DFT results

| formula | symmetry | functional | remark | result |
|---|---|---|---|---|
| calcium fluoride (111) (Fm-3m)/BaPdS2(010) (Cmcm) stack | - | r²SCAN+rVV10 with HSE06 band edges | - | barrier height for holes going from CaF2 to BaPdS2 -5.23 eV; barrier height for electrons going from BaPdS2 to CaF2 3.06 eV |
| MgAu(110) (Pm-3m)/lead titanate (100) (P4mm) | - | r²SCAN+rVV10 | - | closest atomic contact across the interface 2.01 Å; interfacial dipole energy 0.464 eV |
| Sb(0001) on SnO2(100) (rutile structure) | - | r²SCAN+rVV10 | this method failed a lab check: a work of adhesion's change between two substrates | work of separation 0.420 J m⁻²; adhesion energy W_ad (capped at twice the metal's surface energy) 0.419 J m⁻² |
| strontium hydride bromide (001) (P4/nmm)/gallium nitride (110) (F-43m) | - | r²SCAN+rVV10 | - | work of separation 0.266 J m⁻²; closest atomic contact across the interface 2.87 Å; interfacial dipole energy -0.503 eV |
| nickel subsulfide (10-11) (R32)/Ca2PI(10-14) (R-3m) | - | r²SCAN+rVV10 | this method failed a lab check: work of separation | work of separation 0.923 J m⁻² |
| thallium iodide (010) (Cmcm)/yttrium disilicate (010) (C2/m) stack | - | r²SCAN+rVV10 with HSE06 band edges | - | barrier height for holes going from TlI to Y2Si2O7 2.21 eV; barrier height for electrons going from Y2Si2O7 to TlI -2.16 eV |
| MgRh2O4(100) (Fd-3m)/sodium bromide (100) (Fm-3m) stack | - | r²SCAN+rVV10 with HSE06 band edges | - | barrier height for holes going from MgRh2O4 to NaBr 1.55 eV; barrier height for electrons going from NaBr to MgRh2O4 -0.666 eV |
| lanthanum bismuth telluride (La8Bi5Te) | I-4, no. 82 | r2SCAN meta-GGA | - | shear modulus μ 25 GPa; elastic modulus 64 GPa |